hybrid DFT (HSE06) run on monoclinic HfO2 [P2_1/c], interstitial Ru atom (Ru_i), charge state +1, total spin 1/2, approximate point group Ci (-1) finished: total net spin on hafnium atoms = -0.01 electrons, total net spin on oxygen atoms = 0.15 electrons, total net spin on ruthenium atoms = 0.86 electrons